Q: What does DFT (PBEsol) give for NbBi$_2$Y$_4$SbS$_{14}$ (C2/m) (remark: doubtful: it includes the strain energy of another functional's geometry)?
A: The energy of formation is -1.11 eV per atom.

Task: estimate the PW91 result for Mg$_4$CdS$_5$ (R3m).
Answer: energy of formation -1.39 eV per atom

Task: estimate the DFT (PBE) result for WMoSe2Te2 (P-6m2) (remark: doubtful: it includes the strain energy of another functional's geometry).
Answer: energy of formation -0.39 eV per atom

Task: estimate the DFT (LDA) result for SnSi$_2$O$_6$ (C2).
Answer: energy of formation -2.62 eV per atom

Q: What does DFT (PBEsol) give for In$_8$P$_3$NAs$_4$ (R3m)?
A: The energy of formation is -0.10 eV per atom.

In experiments on GeO2 (hexagonal, α-quartz type, P3121), the formation enthalpy is -132.3 kcal/mol (298 K).
Q: What does SevenNet-l3i5 (machine-learned potential) give for fluorite-type GeO$_2$?
A: The energy of formation is -1.00 eV per atom.

Q: What does DFT (LDA) give for ZrFe$_2$SrO$_6$ (P4/mmm) (remark: doubtful: it includes the strain energy of another functional's geometry)?
A: The energy of formation is -2.36 eV per atom.

Q: What does MACE-MPA-0 (machine-learned potential) give for MnCdIn$_2$Cl$_6$ (R3) (remark: doubtful: it relaxed to a cell whose proportions differ from the given one's by over 8%)?
A: The energy of formation is -1.11 eV per atom.

Task: estimate the DFT (PBE) result for Te$_2$MoSe$_9$ (Cmmm).
Answer: energy of formation 0.38 eV per atom

Q: What does PBE+D3(BJ) give for Cd$_2$SbCl (R3m)?
A: The energy of formation is -0.30 eV per atom.

Q: What does PET-MAD-S 1.6 (machine-learned potential) give for Bi$_2$HfSrSb$_2$ (Aem2)?
A: The energy of formation is -0.38 eV per atom.

Task: estimate the MACE-MPA-0 (machine-learned potential) result for CoFeS$_2$ (Imm2).
Answer: energy of formation -0.25 eV per atom